monoclinic ZrO2 (P21/c), La on Zr's site next to interstitial H, charge -1, spin 1/2, about C1 symmetry, nucleus: Zr with 7 O at 2.06 to 2.28 Å, 3.58 Å from the atom with the most spin; PBEsol on HSE06 geometries (remark: hardly checked against measurements for such a metal; this charge is never the stable one; much of the isotropic part may be the PAW potential's error; the isotropic part is numerically unsure by about 3 MHz; the orbital term is left out, and may be large; the isotropic part lacks core polarization); ⁹¹Zr isotropic hyperfine coupling constant: -8.57 MHz